Computed values

compound; case; method; remark; result
a 3-atom Al cluster on 4H-SiC(0001), with one H on each top Si atom; lowest form found, unreacted with the surface; DFT (PBEsol); "the same calculation in r2SCAN+rVV10 missed its lab check; a cluster changed between flat and heaped in this method; the flat form isn't level"; "−E_form per atom of the adsorbed cluster, relative to isolated adatoms (positive = stable) 1.00 eV; ΔE for detaching one adatom to infinite separation on the surface 1.80 eV; energy per atom above the bulk-metal reference 2.24 eV; average binding energy per atom of the supported cluster, free-atom reference (positive = bound) 1.57 eV"
a 6-atom Pd cluster on bare GaN(10-10); lowest form found, unreacted with the surface; rev-vdW-DF2; "the same calculation in r2SCAN+rVV10 missed its lab check; a larger cell may hold a lower, longer shape"; "−E_form per atom of the adsorbed cluster, relative to isolated adatoms (positive = stable) 0.53 eV; ΔE for detaching one adatom to infinite separation on the surface 0.79 eV; energy per atom above the bulk-metal reference 0.79 eV; average binding energy per atom of the supported cluster, free-atom reference (positive = bound) 3.24 eV; fragmentation energy, N → 4 + 2 atoms, both fragments adsorbed 1.43 eV; fragmentation energy, N → 3 + 3 atoms, both fragments adsorbed 1.72 eV"